Simulation summary

Task: estimate the HSE06 result for a neutral lithium monovacancy in monoclinic lithium hydrogen selenide (LiHSe) (space group Cc, No. 9) (cell size N_atoms = 72) (remark: doubtful).
Answer: net magnetic moment of the simulation cell (spin only) 1 μB

Task: estimate the SOGGA result for an yttrium atom occupying a tungsten lattice site in wolframite nickel(II) tungstate (1-in-4 replacement) (remark: not the ground state).
Answer: net magnetic moment of the simulation cell (spin only) 5 μB and highest spin moment of any atom 1.472 μB